Calculations on trigonal ordered Zn0.4Cd0.4Hg0.2Se (No. 156) with RPBE (remark: doubtful: it includes the strain energy of another functional's geometry) yield a formation energy from the elements of -0.6 eV atom⁻¹. Calculations on monoclinic Co2MnPd (No. 11) with PBEsol yield a formation energy from the elements of 0.1 eV atom⁻¹. Calculations on tetragonal Hf2LaO6Rb (No. 123) with MACE-MPA-0 (machine-learned potential) yield a formation energy from the elements of -3.4 eV atom⁻¹. Calculations on cubic In3Pd (No. 221) with LAK yield a formation energy from the elements of -0.1 eV atom⁻¹. With PBE, we obtain for orthorhombic C6Ni3V2 (No. 65) a formation energy from the elements of 0.7 eV atom⁻¹. With PBEsol, we obtain for Y2InGaO6 (P-6m2) a formation energy from the elements of -2.7 eV atom⁻¹. With PBE, we obtain for ZrGeO4 (Pmc21) a formation energy from the elements of -2.4 eV atom⁻¹. Calculations on hexagonal tungsten carbide (No. 187) with PBEsol yield a formation energy from the elements of -0.2 eV atom⁻¹. Measurements on it find a formation enthalpy of -40.166 kJ/mol (298 K). Calculations on YScAl2O6 (P21/c) with LAK (remark: doubtful: it includes the strain energy of another functional's geometry) yield a formation energy from the elements of -3.4 eV atom⁻¹. Calculations on trigonal CGe2Pb2Sn (No. 156) with PBE yield a formation energy from the elements of 0.7 eV atom⁻¹. Calculations on trigonal NNbRu (No. 156) with r2SCAN (remark: doubtful: it includes the strain energy of another functional's geometry) yield a formation energy from the elements of -0.2 eV atom⁻¹. Calculations on trigonal ordered MoSe0.25Te1.75 (No. 156) with rev-vdW-DF2 yield a formation energy from the elements of -0.3 eV atom⁻¹. Calculations on ellisite (Tl3AsS3) (R3m) with TPSS yield a formation energy from the elements of -0.3 eV atom⁻¹. Calculations on trigonal Al2Ge2Y (No. 164) with PET-MAD-S 1.6 (machine-learned potential) yield a formation energy from the elements of -0.5 eV atom⁻¹. Calculations on La2PtZnGe2 (P-6m2) with PET-OMAD-S (machine-learned potential) yield a formation energy from the elements of -0.9 eV atom⁻¹. Calculations on TaVS5 (Pmm2) with PBEsol (remark: doubtful: it relaxed to a cell whose proportions differ from the given one's by over 8%) yield a formation energy from the elements of -0.6 eV atom⁻¹. Calculations on orthorhombic GeSc2SeTe3 (No. 44) with PBE yield a formation energy from the elements of -0.9 eV atom⁻¹. Calculations on monoclinic CoGeNi3Si3 (No. 6) with LDA yield a formation energy from the elements of -0.5 eV atom⁻¹. With PBE, we obtain for tetragonal hafnia (HfO2) (No. 137) (remark: doubtful: it includes the strain energy of another functional's geometry) a formation energy from the elements of -3.4 eV atom⁻¹. Experimentally, HfO2 (monoclinic, P21/c) has a formation enthalpy of -1140 kJ/mol (298 K). With MACE-MPA-0 (machine-learned potential), we obtain for NbAs (I41md) a formation energy from the elements of -0.7 eV atom⁻¹. Calculations on cubic BF4InSe (No. 216) with PBEsol yield a formation energy from the elements of -1.9 eV atom⁻¹. With MACE-MPA-0 (machine-learned potential), we obtain for tetragonal Mn6NiPt (No. 123) a formation energy from the elements of -0.1 eV atom⁻¹. Calculations on BaPbRu2O6 (Imm2) with WC (remark: doubtful: it includes the strain energy of another functional's geometry) yield a formation energy from the elements of -1.4 eV atom⁻¹. Calculations on hexagonal MgNa2Pb (No. 194) with r2SCAN yield a formation energy from the elements of -0.3 eV atom⁻¹. With PBEsol, we obtain for orthorhombic BaCdOS (No. 63) a formation energy from the elements of -1.7 eV atom⁻¹. Calculations on rhombohedral Ag2AuInPd (No. 160) with WC (remark: doubtful: it includes the strain energy of another functional's geometry) yield a formation energy from the elements of -0.1 eV atom⁻¹. Calculations on hexagonal Al6Co6Ti (No. 191) with PBEsol yield a formation energy from the elements of -0.4 eV atom⁻¹. With PBE, we obtain for hexagonal B2CrRh2V (No. 189) a formation energy from the elements of -0.4 eV atom⁻¹. With r2SCAN, we obtain for monoclinic CdO2Sn (No. 8) (Cm chemical order, 33% hetero-pairs) (remark: doubtful: it includes the strain energy of another functional's geometry) a formation energy from the elements of -1.3 eV atom⁻¹. With LAK, we obtain for monoclinic Ag3Cu3Sn2 (No. 6) (remark: doubtful: it includes the strain energy of another functional's geometry) a formation energy from the elements of 0.2 eV atom⁻¹. With PBEsol, we obtain for orthorhombic Au3Cu3InSn (No. 25) a formation energy from the elements of 0.1 eV atom⁻¹. Calculations on trigonal SbSc5Se2Te7 (No. 156) with r2SCAN+D3(BJ) yield a formation energy from the elements of -1.3 eV atom⁻¹.